With r2SCAN meta-GGA, we obtain for substitutionally Ce-doped MgZnO$_2$ (Pmc21, 6.25% of Mg sites, 1.3×10²¹ cm⁻³) (neutral dopants arranged periodically in an ordered alloy, fixed undoped r2SCAN cell, without spin-orbit interaction) (remark: not checked against measurements; dopant states pin the Fermi level, so the carrier count is an estimate) a mean energy of the minority-spin Ce f level in the conduction band (above the valence band edge) of 5.42 eV, a bottom of the minority-spin Ce f level in the conduction band (above the valence band edge) of 4.62 eV, a top of the minority-spin Ce f level in the conduction band (above the valence band edge) of 6.96 eV, a filling of the minority-spin Ce f level in the conduction band of 0.0 % and a share on Ce of the minority-spin Ce f level in the conduction band of 78 %. With TASK on r2SCAN geometries, we obtain for In2O3 (Ia-3) with Ce on 3.12% of the In sites (9.5×10²⁰ cm⁻³) (periodic array of neutral dopants, site beside 6 O, at the undoped r2SCAN lattice, site symmetry 2, no spin-orbit coupling) (remark: not checked against measurements; another form is close in energy, and other methods may prefer it; dopant states pin the Fermi level, so the carrier count is an estimate) a mean energy of the minority-spin Ce f level in the conduction band (above the valence band edge) of 4.81 eV, a bottom of the minority-spin Ce f level in the conduction band (above the valence band edge) of 4.63 eV, a top of the minority-spin Ce f level in the conduction band (above the valence band edge) of 5.14 eV, a filling of the minority-spin Ce f level in the conduction band of 0.0 % and a share on Ce of the minority-spin Ce f level in the conduction band of 88 %.